DFT results

Task: estimate the rev-vdW-DF2 on r²SCAN+rVV10 geometries result for the reaction Si-H + H2S → Si-SH + H2 of one molecule with one Si-H bond in amorphous hydrogenated silicon nitride (SiN:H) with 20 atomic percent hydrogen (simulation cell Si₄₄N₆₂H₂₆) (min. found across such bonds) (remark: barely checked against measurements; the glass is a bond-switching model; probably about 0.2 eV too low, to judge by coupled cluster on molecules).
Answer: reaction barrier measured from the free molecule and the empty glass 1.05 eV

Task: estimate the rev-vdW-DF2 on r²SCAN+rVV10 geometries result for one Cl2 molecule in OSG network (SiCOH) of composition Si₃₀C₁₀O₅₅H₃₀ with a third as many CH3 groups as silicon atoms (at one supercell's bottleneck, with a closest Cl–H contact of 2.46 Å and its centre 1.52 Å from the nearest atom of the empty host) (remark: not checked against measurements; the glass is a bond-switching model; a lower path may be missing).
Answer: energy barrier for permeation from the gas phase to the highest saddle point on the most favourable path through the glass 0.52 eV and diffusion energy barrier ΔE_diff (top of the easiest pathway through the glass, with the lowest-energy site as zero) 0.98 eV